Simulation summary

CdSn2I6 (C2/m) (+0.5% uniaxial strain along [100]) was studied in r²SCAN+rVV10, where its frequency of the lowest Γ-point optical mode (negative values denote imaginary frequencies) equals 20.75 1/cm.
3R-TaS2 (R3m) (-1% biaxial strain in the (0001) plane) was studied in HSE06+D3(BJ), where its frequency of the lowest Γ-point optical mode (negative values denote imaginary frequencies) equals 252.4 1/cm.
cubic PdGe (P2₁3) (pressurized to 10 GPa) was studied in DFT (r2SCAN), where its frequency of the lowest Γ-point optical mode (negative values denote imaginary frequencies) equals 67.26 1/cm.
Within DFT (r2SCAN), rhombohedral SnBi₂CaO₆ (R3) (+0.5% [112̄0] uniaxial strain) is found to have a frequency of the lowest Γ-point optical mode (negative values denote imaginary frequencies) of 65.44 1/cm, a one-third of the trace of the high-frequency dielectric tensor of 5.034 and a mean long-wavelength refractive index of 2.244.